Calculations on Mg4Nb2O9 (0001) covered by PbSe (111) with r2SCAN+rVV10 with HSE06 band edges yield a valence band discontinuity ΔEv (positive if higher in PbSe) of 3.64 eV and a conduction band discontinuity ΔEc (positive if higher in PbSe) of -1.30 eV.
Calculations on Cu (001)/ζ-Fe2N-type Mo2C (101) with r2SCAN+rVV10 yield an interfacial cleavage energy of 3.28 J/m^2, a work of adhesion (capped at twice the metal surface energy) of 3.28 J/m^2, an equilibrium wetting angle θeq of 51.3 degrees and an interface distance d_int of 1.54 Å. Measurements on Cu on Mo2C find a work of adhesion of 2.5 J/m² (1373 K, liquid metal, nonreactive, contact angle).